Simulation summary

Q: What does HSE06 give for a germanium dangling bond back-bonded to three O atoms with an F atom added, near the interface of GeO<sub>2</sub> on germanium(001) (3.6 Å deep in a-GeO<sub>2</sub>, measured from interface 2) (remark: one site in one model; the site was built around H, so may be tight; a lower structure may be missing; not checked against measurements)?
A: The E<sub>b</sub> (>0 bound) vs. interstitial F at 4.5 Å in a-GeO<sub>2</sub>, E<sub>F</sub> = E<sub>VBM</sub>(Ge) is 2.47 eV and the F binding energy, E<sub>F</sub> at the bottom of the Ge conduction band, reference interstitial F 4.5 Å into amorphous GeO<sub>2</sub>, positive when bound is 1.78 eV.